{"formula": "h-BN", "case": "B-on-N antisite (B_N), at the measured lattice, charge -1, spin 1/2, about C3v symmetry, nucleus: B with 3 N at 1.45 Å, 2.87 Å from the atom with the most spin", "xc": "PBEsol on HSE06 geometries", "isotropic ¹¹B hyperfine coupling constant [MHz]": -0.93, "axial part b of the boron-11 hyperfine tensor (where A∥ = a + 2b) [MHz]": 0.88, "CQ(¹¹B) [MHz]": 3.47, "net spin within the atom's Voronoi cell [electrons]": 0.021}